DFT results

formula & space group & system & method & work function [eV] & expt. \\
\hline
Mg4Ag3 & I4/mmm & (100) surface, 5.0 Å film & HSE06 & 3.65 & - \\
NiPt4Co (110) & #123 & 7.7-Å-thick slab & r2SCAN & 5.25 & - \\
AlNiCa (010) & #57 & 15.0-Å-thick slab & LDA & 3.04 & - \\
Cr2B (010) & #70 & 7.3-Å-thick slab & r2SCAN & 3.95 & Cr2B (Fddd): work function 2.46 eV (extrapolated to 0 K from linear high-temperature dependence) \\